Formula & Case & Theory & Remark & Thermodynamic energy threshold E$_{thr}$ at 0 K [eV] \\
\hline
gas-phase dissociative ionization e⁻ + GaH2(NMe2) → GaH(NMe2) + H⁺ + 2 e⁻ & - & CCSD(T)//ωB97X-D3(BJ) & not checked against measurements & 17.11 \\
electron-impact ion-pair formation of Pt⁺ and H⁻ from gas-phase PtH & - & PBE0-D3(BJ)//ωB97X-D3(BJ) & not checked against measurements & 11.79 \\
HfH⁻ formation by electron attachment to gas-phase Hf(O)H with loss of a neutral oxygen atom & - & CCSD(T)//ωB97X-D3(BJ) & not checked against measurements & 7.42 \\
gas-phase dissociative ionization e⁻ + MgCl(OMe) → Mg(OMe) + Cl⁺ + 2 e⁻ & - & CCSD(T)//ωB97X-D3(BJ) & not checked against measurements & 17.70 \\
gas-phase dissociative electron attachment e⁻ + InEt2 → InEt + C2H5⁻ & - & r²SCAN-D4//ωB97X-D3(BJ) & not checked against measurements & 1.33 \\
dissociative electron attachment to gas-phase CF$_{3}$CH$_{2}$I giving CH$_{2}$ICF$_{2}$⁻ (a weakly bound complex of fragments) + F & parent molecule: 1,1,1-trifluoro-2-iodoethane & PBE0-D3(BJ)//ωB97X-D3(BJ) & not checked against measurements & 1.70 \\
the gas-phase dissociative ionization e⁻ + TiCl4(OH2) → TiCl3(OH2)⁺ + Cl + 2 e⁻ & - & ωB97M-V//ωB97X-D3(BJ) & not checked against measurements & 10.82 \\
F⁻ production by DEA to gas-phase ClO$_{3}$F with ClO$_{3}$ as the neutral fragment & - & PBE0-D3(BJ)//ωB97X-D3(BJ) & not checked against measurements & -0.57 \\
gas-phase ion-pair formation e⁻ + PhEt → C8H9⁺ (SMILES C[CH]c1ccccc1) + H⁻ + e⁻ & parent molecule: ethylbenzene & CCSD(T)//ωB97X-D3(BJ) & not checked against measurements & 9.82 \\
the gas-phase dissociative electron attachment e⁻ + Te(SiMe3)F → Te(SiMe3) + F⁻ & - & ωB97M-V//ωB97X-D3(BJ) & not checked against measurements & 0.07 \\
the gas-phase dissociative ionization e⁻ + CHFI → CFI + H⁺ + 2 e⁻ & - & ωB97M-V//ωB97X-D3(BJ) & not checked against measurements & 16.78 \\
gas-phase dissociative ionization e⁻ + AlMe2(SiH3) → AlMe2⁺ + SiH3 + 2 e⁻ & - & PBE0-D3(BJ)//ωB97X-D3(BJ) & not checked against measurements & 9.11 \\
the gas-phase dissociative ionization e⁻ + Zr(NMe2)2(OH) → Zr(NMe2)2⁺ + OH + 2 e⁻ & - & r²SCAN-D4//ωB97X-D3(BJ) & not checked against measurements & 10.94 \\
gas-phase electron-impact dissociative ionization HfCl$_{3}$Br + e⁻ → Cl⁺ + HfCl$_{2}$Br + 2e⁻ & - & CCSD(T)//ωB97X-D3(BJ) & not checked against measurements & 18.09 \\
gas-phase electron-impact dissociative ionization RhH(PF$_{3}$)$_{3}$ + e⁻ → H⁺ + Rh(PF$_{3}$)$_{3}$ + 2e⁻ & - & B2GP-PLYP-D3(BJ)//ωB97X-D3(BJ) & not checked against measurements & 16.73 \\
the gas-phase dissociative ionization e⁻ + CoCl2(PH3) → CoCl2⁺ + PH3 + 2 e⁻ & - & ωB97M-V//ωB97X-D3(BJ) & not checked against measurements & 11.45 \\
the gas-phase dissociative electron attachment e⁻ + VO(OMe)2 → V(OMe)2 + O⁻ & - & B2GP-PLYP-D3(BJ)//ωB97X-D3(BJ) & not checked against measurements & 4.90 \\
the gas-phase dissociative electron attachment e⁻ + SiF3(OEt) → SiF3 + OEt⁻ & - & PBE0-D3(BJ)//ωB97X-D3(BJ) & not checked against measurements & 3.62 \\
gas-phase dissociative electron attachment e⁻ + Ge(OEt)2 → Ge(OEt) + OEt⁻ & - & PBE0-D3(BJ)//ωB97X-D3(BJ) & not checked against measurements & 2.27 \\
gas-phase dissociative ionization e⁻ + iPr-fmd → (CH3)2CHNCHNC(CH3)2⁺ + H + 2 e⁻ & parent molecule: the neutral radical of the N,N'-diisopropylformamidinato ligand & r²SCAN-D4//ωB97X-D3(BJ) & not checked against measurements & 9.33 \\
the gas-phase dissociative ionization e⁻ + CF3Cl → CF2Cl⁺ + F + 2 e⁻ & - & B2GP-PLYP-D3(BJ)//ωB97X-D3(BJ) & this method's mean absolute error is over its lab check's limit & 13.63 \\
gas-phase dissociative ionization e⁻ + MgCl(OEt) → MgCl⁺ + OEt + 2 e⁻ & - & r²SCAN-D4//ωB97X-D3(BJ) & not checked against measurements; a structure keeps a stray imaginary mode & 11.53 \\
I⁻ + Mn(CO)₂⁺ ion-pair channel of gas-phase MnI(CO)₂ under electron impact & - & r²SCAN-D4//ωB97X-D3(BJ) & not checked against measurements & 6.79 \\
gas-phase dissociative ionization e⁻ + Ir(Me-amd)(C2H4)2 → Ir(C2H4)2 + Me-amd⁺ (rearranged) + 2 e⁻ & Me-amd: N,N'-dimethylacetamidinato & PBE0-D3(BJ)//ωB97X-D3(BJ) & not checked against measurements & 11.63 \\
ionizing electron–molecule collision e + Te(CF$_{3}$) → CF$_{3}$ + Te⁺ + 2e in the gas phase & - & B2GP-PLYP-D3(BJ)//ωB97X-D3(BJ) & not checked against measurements & 10.96 \\
H⁻ + Co channel in DEA to gaseous CoH & - & B2GP-PLYP-D3(BJ)//ωB97X-D3(BJ) & not checked against measurements; spin-contaminated; an electronic state is unsure & 1.34 \\
gas-phase dissociative electron attachment e⁻ + AlCpH → AlH⁻ + Cp & - & PBE0-D3(BJ)//ωB97X-D3(BJ) & not checked against measurements & 1.97 \\
gas-phase electron-impact dissociative ionization e + TiH$_{2}$ → TiH⁺ + H + 2e & - & r²SCAN-D4//ωB97X-D3(BJ) & not checked against measurements & 9.44 \\
gas-phase dissociative ionization e⁻ + Si(OMe)3(OCH2CF3) → Si(OMe)2(OCH2CF3) + OCH3⁺ (rearranged) + 2 e⁻ & - & ωB97M-V//ωB97X-D3(BJ) & not checked against measurements & 12.55 \\
the gas-phase ion-pair formation e⁻ + WO2(NMe2) → WO(NMe2)⁺ + O⁻ + e⁻ & - & PBE0-D3(BJ)//ωB97X-D3(BJ) & not checked against measurements; a ground state's spin is unsure & 13.22 \\
gas-phase dissociative ionization e⁻ + GaMe2I → GaMe2 + I⁺ + 2 e⁻ & - & B2GP-PLYP-D3(BJ)//ωB97X-D3(BJ) & not checked against measurements & 13.74 \\
gas-phase DEA channel Co(CO)$_{2}$(NO) + e⁻ → Co(CO)$_{2}$ + NO⁻ & - & ωB97M-V//ωB97X-D3(BJ) & not checked against measurements; the double hybrid and the other functionals disagree; spin-contaminated & 1.40 \\